First-principles data

Q: What does DFT-HSE06 give for Hg2Cd4SeSTe4 (C222, orthorhombic) (-0.5% biaxial strain parallel to (001))?
A: The computed smallest direct gap is 0.759 eV, the energy relative to the unstrained cell is 0.281 meV/atom and the mean in-plane stress, positive in tension is -0.223 GPa.

Q: What does GW (G0W0 from r²SCAN) give for Mg4Sn3S7 (Imm2) (at 0.5 GPa)?
A: The computed smallest direct gap is 1.112 eV.